GaZnAg2Sc4 (R-3m, no. 166), (11-20) surface plane, 11.8 Å thick layer by r2SCAN+SOC (remark: doubtful: it includes the strain energy of another functional's geometry) → specific surface energy 1.32 J m⁻²
WTi5Ge2Si2 (Cmmm, no. 65), (0 1 0) surface plane, 4.4 Å thick layer by optB88-vdW (remark: doubtful: it includes the strain energy of another functional's geometry) → specific surface energy 1.33 J m⁻²
TlI3 (Pnma, no. 62), (0 1 0) surface plane, 15.5 Å thick layer by r2SCAN → specific surface energy 0.07 J m⁻²
ScPt2Zn2Ga2 (R-3m), (0001) surface, 20.7 Å film by LDA (VWN) (remark: doubtful: it includes the strain energy of another functional's geometry) → specific surface energy 1.44 J m⁻²
Au3Ca2Sr (P4/mmm, no. 123), (1 0 1) surface plane, 13.8 Å thick layer by MS-B86bl (remark: doubtful: it includes the strain energy of another functional's geometry) → specific surface energy 0.76 J m⁻²
AlCu2Ta (P4/mmm, no. 123), (1 1 0) surface plane, 10.1 Å thick layer by WC (remark: doubtful: it includes the strain energy of another functional's geometry) → specific surface energy 1.99 J m⁻²
Zn2Rh2Mg (P4/mbm, no. 127), (1 0 0) surface plane, 13.8 Å thick layer by r2SCAN+SOC → specific surface energy 1.62 J m⁻²
Fe7Mn (I4/mmm, no. 139), (1 0 0) surface plane, 5.9 Å thick layer by PBEsol (remark: doubtful) → specific surface energy 2.90 J m⁻²
Ga6VTi5 (Immm, no. 71), (0 0 1) surface plane, 5.8 Å thick layer by r2SCAN+D3(BJ)-ATM → specific surface energy 1.80 J m⁻²
AgY4La (P4/mmm, no. 123), (1 1 0) surface plane, 10.1 Å thick layer by HISS+SOC (remark: doubtful: it includes the strain energy of another functional's geometry) → specific surface energy 0.86 J m⁻²
GaAl4PAs4 (Cm), (010) surface, 4.0 Å film by HSE06 → specific surface energy 0.65 J m⁻²
AgGeSiP3 (Cm, no. 8), (0 1 0) surface plane, 3.8 Å thick layer by r2SCAN → specific surface energy 0.60 J m⁻²